Within r2SCAN+rVV10, tetragonal Cu3AlSe4 (001) (I-42m) is found to have a surface energy of 0.7 J/m2.
Mg2ZnO3 (Immm) was studied in derived from HSE06, and from the study of doping limits (r2SCAN, against HSE06's band edges), where its span between the two doping limits equals 3.56 eV.
Within r2SCAN meta-GGA, tetragonal Ti6C2O (P42/mnm) is found to have a bulk modulus of 196 GPa.
Within r2SCAN+rVV10, hexagonal YRh2 (21-30) (P63/mmc) is found to have a surface energy of 2.2 J/m2.
Mg3ZnTe4 (Pmm2) was studied in r2SCAN+rVV10, where its density equals 4.20 g/cm³, its energy above competing phases equals 13 meV/atom and its cohesive energy equals 3.04 eV/atom.
Within r2SCAN meta-GGA, orthorhombic La8Ir24ZnGa15 (111) (Cmm2) is found to have a surface energy of 1.7 J/m2.
Within r2SCAN meta-GGA, kesterite-type Ag2ZnGeS4 (elements: Ge and Zn) is found to have an energy of the cheapest swap of Ge and Zn of 1.34 eV.
Within r2SCAN meta-GGA, tetragonal MgNi2Pt9 (P4/mmm) is found to have a calculated band gap of 0.0 eV.